When Ta₂NbW₆Os(001) [P4/mmm] is calculated with r²SCAN, the specific surface energy is 3.19 J/m^2.
We ran r2SCAN+rVV10 on Li₄TiO₄(110) [Cmcm] and found that its specific surface energy is 0.68 J/m^2.